DFT results

low-density a-InGaZnO₄ (ρ = 5.24 g/cm³), Ga atom (bonded to 4 O; 3.97 Å from the defect) at an O vacancy holding two H (charge 0; as two H on metals; the missing O was bonded to 2 In and 2 Zn; nearest metals Zn at 2.1 Å, In at 2.2 Å, Zn at 2.6 Å, In at 3.2 Å and Ga at 3.4 Å); LAK on r2SCAN geometries (remark: such values missed their lab check; a learned potential made the glass; includes a lasting rearrangement of the glass); ⁷¹Ga C_Q: 20.1 MHz